rev-vdW-DF2 run on ordered Zr0.75Ti0.25Se2 [R-3m], freestanding sheet, 1L finished: ionization potential = 5.63 eV
rVV10 run on CaZnAsCl [R-3m], freestanding sheet, 1L finished: ionization potential = 4.92 eV
HISS+SOC run on AuTlBr4 [C2/m], freestanding sheet, number of layers: 3 finished: ionization potential = 7.56 eV
vdW-DF run on Ba2InO3Cl [P4/nmm], (100) surface, 4.2 Å film finished: ionization potential = 4.88 eV
HSE06 run on RbLiZnO2 [C2/m], (100) surface, 14.3 Å film finished: ionization potential = 3.70 eV
HSE06 run on CdHg2Se2Te [Cmc21], (110) slab, 6.6 Å thick film finished: ionization potential = 5.94 eV
HISS run on Na3Sr3Sb2Bi, slab model of the (10-10) surface, approximately 14 Å thick, indexed in the ordered unit cell, with Ba on the outermost Sr sites finished: ionization potential = 2.67 eV
PBEsol run on H3OBr, V_H (q = 0) defect in a sheet, 35 atoms per supercell (remark: doubtful) finished: ionization potential = 7.35 eV